β-Si3N4(0001) with 6.0 F and 6.0 NH per nm², recoil ejection of H from the surface, kick along the outward normal to the H atom, which has 1 H-N bond to the surface and lies 0.45 Å below the highest atom, 1.50 nm² cell at 0 K by r²SCAN molecular dynamics (remark: not checked against measurements) → outward kinetic energy left to the H once it has escaped (estimated after a recoil of 5.455 eV) 0.19 eV, outward kinetic energy left to the H once it has escaped (estimated after a recoil of 7.332 eV) 2.14 eV
Si, vacancy–gallium defect pair (V(Si)–Ga(Si)), charge 0, spin 1/2, about Cs symmetry, nucleus: Si with 4 Si at 2.36 Å, 5.92 Å from the atom with the most spin by HSE06 (remark: the isotropic part lacks core polarization) → principal ²⁹Si hyperfine value (smallest in size) -8.84 MHz, principal ²⁹Si hyperfine value (middle in size) -9.24 MHz, principal ²⁹Si hyperfine value (largest in size) -13.8 MHz
one extra Zn atom in 7% F fluorosilicate glass (SiOF), charge 0, mean over cells by r2SCAN (remark: not checked against measurements; the glass is a bond-switching model) → barrier to migrate 10 Å from its lowest site 1.07 eV
tin-doped HfO2, antipolar orthorhombic phase (Pbca), dopant concentration 6.25% of cation sites, stress-free, one quasi-random Hf30Sn2O64 cell by r²SCAN+rVV10 (remark: not checked against measurements) → energy relative to the polar Pca21 phase -18.5 meV per formula unit